formula & space group & case & theory & remark & formation energy [eV] \\
\hline
Pd4Ag3Te & I4/mmm & V_Ag (q = 0) (14-fold site), 32-atom cell, chemical potentials of the pure elements & DFT-HSE06 & doubtful: it includes the strain energy of another functional's geometry & 1.1 \\